wurtzite GaN by PBEsol -> highest Γ-point phonon frequency of the simulation cell 679.5 cm-1
orthorhombic Ca3 S1 Se2 (Immm, #71) by r2SCAN -> highest Γ-point phonon frequency of the simulation cell 264.9 cm-1